{"compound": "TaSn2S2Se4", "space_group": "C2/m, monoclinic", "method": "LDA", "density of states within about 0.2 eV of the Fermi level [states/eV per atom]": 0.224}
{"compound": "WSi2C3", "space_group": "I-4m2, tetragonal", "method": "r2SCAN", "density of states within about 0.2 eV of the Fermi level [states/eV per atom]": 0.519}
{"compound": "TaSnS4", "space_group": "P21/m, monoclinic", "system": "sheet, 2 layers", "method": "HSE06+D3(BJ)", "density of states within about 0.2 eV of the Fermi level [states/eV per atom]": 0.171}
{"compound": "V2Ru", "system": "(0001) film, about 13 Å thick ({111} on the underlying cubic axes)", "method": "PBEsol", "density of states within about 0.2 eV of the Fermi level [states/eV per atom]": 0.949}
{"compound": "(110)-oriented TiRhCoZn surface", "space_group": "F-43m, cubic", "system": "10.4 Å film", "method": "r2SCAN+rVV10", "density of states within about 0.2 eV of the Fermi level [states/eV per atom]": 0.593}
{"compound": "Ti4FeNi", "space_group": "Cmmm, orthorhombic", "method": "HISS", "density of states within about 0.2 eV of the Fermi level [states/eV per atom]": 0.540}
{"compound": "(11-20)-oriented Ag3Cu2Al3 surface", "space_group": "R3m, rhombohedral", "system": "4.2 Å film", "method": "HSE06", "remark": "doubtful", "density of states within about 0.2 eV of the Fermi level [states/eV per atom]": 0.308}
{"compound": "CoCu2Al4", "system": "(100) film, about 12 Å thick (on the ordered crystal's own axes), with In for the outermost Al", "method": "r2SCAN", "density of states within about 0.2 eV of the Fermi level [states/eV per atom]": 0.491}
{"compound": "(101)-oriented BaCo2N2 surface", "space_group": "I4/mcm, tetragonal", "system": "7.5 Å film", "method": "HISS+SOC", "density of states within about 0.2 eV of the Fermi level [states/eV per atom]": 0.141}
{"compound": "LaIrSn3", "space_group": "I4mm, tetragonal", "method": "HSE12s", "density of states within about 0.2 eV of the Fermi level [states/eV per atom]": 0.268}
{"compound": "(001)-oriented Ba4Ga surface", "space_group": "I4/m, tetragonal", "system": "12.5 Å film", "method": "r2SCAN", "density of states within about 0.2 eV of the Fermi level [states/eV per atom]": 1.192}
{"compound": "(100)-oriented NiAg2Zn5 surface", "space_group": "I4/mmm, tetragonal", "system": "10.0 Å film", "method": "HSE06", "density of states within about 0.2 eV of the Fermi level [states/eV per atom]": 0.222}
{"compound": "Cs2TlMnCl6", "space_group": "Fm-3m", "system": "(110) surface, 14.9 Å film", "method": "r2SCAN", "density of states within about 0.2 eV of the Fermi level [states/eV per atom]": 0.162, "spin polarisation near the Fermi level [%]": 100, "largest spin moment on one atom [μB]": 4.229}
{"compound": "Cr5Mn", "system": "(100) film, about 13 Å thick ({100} on the underlying cubic axes), with Mo for the outermost Cr", "method": "PBEsol", "density of states within about 0.2 eV of the Fermi level [states/eV per atom]": 0.935}
{"compound": "(100)-oriented LaPdSb2 surface", "space_group": "P4/nmm, tetragonal", "system": "8.9 Å film", "method": "PBEsol", "density of states within about 0.2 eV of the Fermi level [states/eV per atom]": 0.715}
{"compound": "(100)-oriented CaSc2Zn9 surface", "space_group": "C2/m, monoclinic", "system": "8.5 Å film", "method": "BLYP", "density of states within about 0.2 eV of the Fermi level [states/eV per atom]": 0.693}